First-principles data

melt-quenched amorphous InGaZnO₄ (quench rate 3 K/ps), Ga atom (neighbours O at 1.82, 1.85 and 1.94 Å; nearest metal Zn at 2.84 Å; 1.83 Å from the defect) with the most spin in its sphere at an O vacancy holding one H (charge 0; as H on metal; the missing O was bonded to 1 In, 1 Ga and 2 Zn; nearest metals Ga at 1.8 Å, Zn at 2.1 Å, In at 2.4 Å, Zn at 2.5 Å and Ga at 3.5 Å)
functional: r²SCAN
remark: a learned potential made the glass; it may ionize in a larger cell; this form is never the stable one in HSE06
net s spin on the atom (in its PAW sphere): 0.082 electrons
net p spin on the atom (in its PAW sphere): 0.095 electrons
net d spin on the atom (in its PAW sphere): 0.012 electrons